Simulation summary

We ran DFT-PBEsol on Mg grain-boundary diffusion in the Σ = 11 (113)[1-10] symmetric tilt GB of FCC Ir (remark: the same calculation in r2SCAN missed its lab check) and found that its vacancy-mediated migration barrier of substitutional Mg on Ir sites along [1-10], as an Mg–vacancy pair is 1.88 eV and its vacancy-mediated migration barrier of substitutional Mg on Ir sites along [33-2], as an Mg–vacancy pair is 2.93 eV.